Calculated properties

According to HSE06 on r²SCAN geometries, an In atom (bonded to 6 O; 3.95 Å from the defect) at an O vacancy (charge +2; the missing O was bonded to 1 In, 1 Ga and 1 Zn; nearest metals In at 2.1 Å, Zn at 2.2 Å, Ga at 2.4 Å, Zn at 2.9 Å and Zn at 3.0 Å) in amorphous InGaZnO4 (remark: such values missed their lab check, which had only other elements; a learned potential made the glass) has a quadrupole coupling C_Q of ¹¹⁵In of 332 MHz. According to LAK on r²SCAN geometries, an In atom (bonded to 6 O; to 5 O without the defect; 3.08 Å from the defect) at interstitial H (charge +1; as a hydroxyl; nearest metals In at 2.5 Å, In at 2.6 Å, Zn at 2.8 Å, In at 3.1 Å and Ga at 3.3 Å) in amorphous 10:1:1 indium-gallium-zinc oxide (remark: such values missed their lab check, which had only other elements; a learned potential made the glass; the sign means little, as η is near 1) has a quadrupole coupling C_Q of ¹¹⁵In of 233 MHz. At the HSE06 on r²SCAN geometries level, an In atom (bonded to 6 O; 3.73 Å from the defect) at interstitial H (charge +1; as a hydroxyl; nearest metals In at 2.4 Å, Ga at 2.6 Å, In at 2.7 Å, In at 2.9 Å and Ga at 3.2 Å) in amorphous In-Ga mixed oxide with a molar In-to-Ga ratio of 3:1 (remark: such values missed their lab check, which had only other elements; a learned potential made the glass) shows a quadrupole coupling C_Q of ¹¹⁵In of -253 MHz. According to r2SCAN, an In atom (bonded to 5 O; 3.16 Å from the defect) at an O vacancy (charge 0; the missing O was bonded to 2 In and 2 Zn; nearest metals Zn at 1.7 Å, In at 2.0 Å, In at 2.1 Å, Zn at 2.4 Å and In at 3.2 Å) in amorphous 1:1:2 indium-gallium-zinc oxide (remark: such values missed their lab check, which had only other elements; a learned potential made the glass) has a quadrupole coupling C_Q of ¹¹⁵In of -116 MHz and a field-gradient asymmetry η of 0.50. At the LAK on r²SCAN geometries level, an In atom (bonded to 6 O; to 5 O without the defect; 3.79 Å from the defect) at interstitial H (charge -1; as a hydroxyl; nearest metals In at 2.3 Å, In at 2.6 Å, In at 2.7 Å, In at 2.8 Å and In at 3.0 Å) in non-crystalline In₂O₃ (remark: such values missed their lab check, which had only other elements; a learned potential made the glass; it may ionize in a larger cell; metals trap two of the electrons, and in HSE06 such forms are almost never as stable as charge +1; includes a lasting rearrangement of the glass) shows a quadrupole coupling C_Q of ¹¹⁵In of 219 MHz. According to HSE06 on r²SCAN geometries, an In atom (bonded to 5 O at 2.05 to 2.46 Å) in amorphous 4:1:1 indium-gallium-zinc oxide (defect-free, quenched sample 2) (remark: such values missed their lab check, which had only other elements; a learned potential made the glass) has a quadrupole coupling C_Q of ¹¹⁵In of 230 MHz. According to r2SCAN, an In atom (bonded to 6 O at 2.07 to 2.49 Å) in amorphous In-Ga-Zn oxide (In:Ga:Zn = 3:1:2) (defect-free, quenched sample 3) (remark: such values missed their lab check, which had only other elements; a learned potential made the glass) has a quadrupole coupling C_Q of ¹¹⁵In of 282 MHz and a field-gradient asymmetry η of 0.30. At the LAK on r²SCAN geometries level, an In atom (bonded to 6 O; to 5 O without the defect; 3.89 Å from the defect) at interstitial H (charge +1; as a hydroxyl; nearest metals Zn at 2.5 Å, In at 2.6 Å, In at 2.7 Å, In at 3.1 Å and Ga at 3.2 Å) in amorphous 5:1:6 indium-gallium-zinc oxide (remark: such values missed their lab check, which had only other elements; a learned potential made the glass) shows a quadrupole coupling C_Q of ¹¹⁵In of 257 MHz. At the LAK on r²SCAN geometries level, an In atom (bonded to 6 O; 2.63 Å from the defect) at interstitial H (charge -1; as a hydroxyl; nearest metals In at 2.4 Å, In at 2.6 Å, Zn at 2.6 Å, In at 2.6 Å and In at 3.3 Å) in amorphous In-Ga-Zn oxide (In:Ga:Zn = 2:1:1) (remark: such values missed their lab check, which had only other elements; a learned potential made the glass; it may ionize in a larger cell; metals trap two of the electrons, and in HSE06 such forms are almost never as stable as charge +1) shows a quadrupole coupling C_Q of ¹¹⁵In of 209 MHz. According to HSE06 on r²SCAN geometries, an In atom (bonded to 5 O and 1 H; to 6 O without the defect; 1.96 Å from the defect) at interstitial H (charge -1; as H on metal; nearest metals In at 1.9 Å, In at 2.0 Å, Ga at 2.6 Å, In at 2.9 Å and Ga at 3.4 Å) in amorphous In-Ga oxide (In:Ga = 1:1) (remark: such values missed their lab check, which had only other elements; a learned potential made the glass; usually not the lowest form at this charge; includes a lasting rearrangement of the glass) has a quadrupole coupling C_Q of ¹¹⁵In of 142 MHz. According to HSE06 on r²SCAN geometries, an In atom (bonded to 4 O; to 5 O without the defect; 2.16 Å from the defect) at an O vacancy holding two H (charge +2; as one H on metal and a hydroxyl; the missing O was bonded to 3 In and 1 Zn; nearest metals Zn at 2.1 Å, In at 2.1 Å, In at 2.2 Å, In at 2.7 Å and Zn at 2.8 Å) in amorphous In-Zn mixed oxide with a molar In-to-Zn ratio of 1:3 (remark: such values missed their lab check, which had only other elements; a learned potential made the glass) has a quadrupole coupling C_Q of ¹¹⁵In of -293 MHz. At the LAK on r²SCAN geometries level, an In atom (bonded to 6 O at 2.11 to 2.31 Å) in amorphous In-Zn mixed oxide with a molar In-to-Zn ratio of 2:1 (defect-free, quenched sample 1) (remark: such values missed their lab check, which had only other elements; a learned potential made the glass) shows a quadrupole coupling C_Q of ¹¹⁵In of 232 MHz.